1. tetragonal Cu2BaSb2 (P4/nmm, #129): r2SCAN mean density of states in a window of roughly ±0.2 eV centred on E_F 0.344 states/eV per atom
2. orthorhombic Mn4YSi2(100) surface (Cmmm, #65), film 9.6 angstroms in thickness: optB88-vdW mean density of states in a window of roughly ±0.2 eV centred on E_F 0.929 states/eV per atom
3. La4ZnAl2 (R-3m), (10-11) surface, 8.9 Å film: rev-vdW-DF2 mean density of states in a window of roughly ±0.2 eV centred on E_F 0.943 states/eV per atom
4. Mo4W4Ta, (100)-oriented film, slab thickness of about 10 Å, indexed in the ordered cell, Mo atoms nearest the surface replaced with Nb: BEEF-vdW mean density of states in a window of roughly ±0.2 eV centred on E_F 0.756 states/eV per atom
5. hexagonal Fe2Ge(10-10) surface (P-62m, #189), film 11.4 angstroms in thickness: r2SCAN mean density of states in a window of roughly ±0.2 eV centred on E_F 0.567 states/eV per atom, spin polarization around the Fermi energy -39.82 %, highest spin moment of any atom 2.919 Bohr magnetons
6. hexagonal AuLuSi(11-20) surface (P-6m2, #187), film 8.5 angstroms in thickness: r²SCAN+SOC mean density of states in a window of roughly ±0.2 eV centred on E_F 0.483 states/eV per atom
7. PdAgSn2, (11-20) film, about 10 Å thick, with Bi for the outermost Sn: HSEsol mean density of states in a window of roughly ±0.2 eV centred on E_F 0.324 states/eV per atom
8. monoclinic CrMo4V8(001) surface (C2/m, #12), film 9.1 angstroms in thickness: r²SCAN+rVV10 mean density of states in a window of roughly ±0.2 eV centred on E_F 0.990 states/eV per atom
9. tetragonal MoW5Nb4 (P4/mmm, #123): r2SCAN mean density of states in a window of roughly ±0.2 eV centred on E_F 0.488 states/eV per atom
10. tetragonal ZrYAs(100) surface (I4/mmm, #139), film 4.0 angstroms in thickness: PBEsol mean density of states in a window of roughly ±0.2 eV centred on E_F 1.390 states/eV per atom
11. orthorhombic Ni2La3Ge2(100) surface (Immm, #71), film 8.5 angstroms in thickness: PBEsol mean density of states in a window of roughly ±0.2 eV centred on E_F 0.914 states/eV per atom
12. NbCrN (P4/nmm), (101) surface, 8.3 Å film: HISS mean density of states in a window of roughly ±0.2 eV centred on E_F 0.299 states/eV per atom
13. tetragonal InLa4Te3(100) surface (I4/mmm, #139), film 12.8 angstroms in thickness: BLYP mean density of states in a window of roughly ±0.2 eV centred on E_F 0.471 states/eV per atom
14. rhombohedral Cu2NiMg4(0001) surface (R-3m, #166), film 21.0 angstroms in thickness: OFR2 mean density of states in a window of roughly ±0.2 eV centred on E_F 0.440 states/eV per atom
15. monoclinic Ni2Ti3Si4(001) surface (C2/m, #12), film 20.4 angstroms in thickness: r²SCAN+rVV10 mean density of states in a window of roughly ±0.2 eV centred on E_F 0.492 states/eV per atom
16. W5Mo3 (R32), (10-10) surface, 6.1 Å film: PBEsol mean density of states in a window of roughly ±0.2 eV centred on E_F 0.995 states/eV per atom
17. orthorhombic Ag2Mg5Ca(100) surface (Immm, #71), film 5.4 angstroms in thickness: AM05 (remark: doubtful) mean density of states in a window of roughly ±0.2 eV centred on E_F 0.479 states/eV per atom
18. tetragonal Ir8BaP4(110) surface (I4/m, #87), film 7.3 angstroms in thickness: r2SCAN mean density of states in a window of roughly ±0.2 eV centred on E_F 0.397 states/eV per atom
19. AlFe3, (10-10)-oriented film, approximately 9 Å in thickness, {10-10}-oriented in the parent hexagonal frame, ruthenium in place of the outermost iron: MS-B86bl mean density of states in a window of roughly ±0.2 eV centred on E_F 0.865 states/eV per atom, spin polarization around the Fermi energy -17.82 %, highest spin moment of any atom 2.305 Bohr magnetons
20. orthorhombic GaNiY(010) surface (Pnma, #62), film 8.5 angstroms in thickness: HSE06 mean density of states in a window of roughly ±0.2 eV centred on E_F 0.466 states/eV per atom
21. Zr6NbRh5 (Immm), (001) surface, 6.9 Å film: r2SCAN mean density of states in a window of roughly ±0.2 eV centred on E_F 0.903 states/eV per atom
22. monoclinic InCuBa3 (C2/m, #12): vdW-DF-cx mean density of states in a window of roughly ±0.2 eV centred on E_F 0.979 states/eV per atom
23. Ta4Mo (I4/mmm), (101) surface, 9.5 Å film: LDA mean density of states in a window of roughly ±0.2 eV centred on E_F 1.041 states/eV per atom
24. trigonal Co3Fe2Ge(10-10) surface (P-3m1, #164), film 13.8 angstroms in thickness: MVS mean density of states in a window of roughly ±0.2 eV centred on E_F 0.420 states/eV per atom, spin polarization around the Fermi energy -29.97 %, highest spin moment of any atom 3.098 Bohr magnetons